formula; symmetry; functional; spectral width of the hyperbolic regime [eV]; mean imaginary part of the interband dielectric function from 800 to 2500 nm
SrMg2CrH8; P-3m1; r2SCAN; 0.71; 1.3
Y6AgTe5; C2/m; r2SCAN+rVV10; 0.00; 25
ScPt4ZnGa2; No. 123; r2SCAN; 0.00; 22
Zr2Ag4Zn3; Fmmm; r2SCAN; 0.00; 46
SrAgSn4; No. 11; r2SCAN; 0.00; 67
ScPdSn2; I4/mmm; r2SCAN; 0.00; 49
MgIn2; P2/m; r2SCAN; 0.00; 76
LaInGa2; No. 123; r2SCAN; 0.00; 40
Ti6FePd; No. 12; r2SCAN; 0.00; 45
GdRh3Si2; No. 191; r2SCAN; 0.00; 30
HfZr2Pd; No. 123; r2SCAN; 0.00; 44
Ti2PdSn; No. 123; r2SCAN; 0.00; 32
ScMg2In; No. 123; r2SCAN; 0.00; 20
Mg8RuIn2; No. 71; r2SCAN; 0.00; 35
Y2PdCu4Ga3; No. 115; r2SCAN; 0.00; 47
NbV2W3Mo6; No. 65; r2SCAN; 0.00; 41